First-principles data

[r²SCAN] Cu0.254Rh0.746 (space group Fm-3m), configurationally random alloy: average Cu–Cu nearest-neighbor distance = 2.62 Å, mean nearest-neighbor Cu–Rh bond distance = 2.66 Å, average Rh–Rh nearest-neighbor distance = 2.66 Å